Calculations on an O atom (bonded to 3 In and 1 Zn; 3.33 Å from the defect) at an O vacancy (charge 0; the missing O was bonded to 2 In and 1 Ga; nearest metals In at 2.4 Å, In at 2.5 Å, Ga at 3.1 Å, Ga at 3.4 Å and In at 3.5 Å) in InGaZnO4 (amorphous, low density, 5.24 g/cm³) with LAK on r2SCAN geometries (remark: such values missed their lab check; a learned potential made the glass) yield a quadrupole coupling C_Q of ¹⁷O of 2.61 MHz.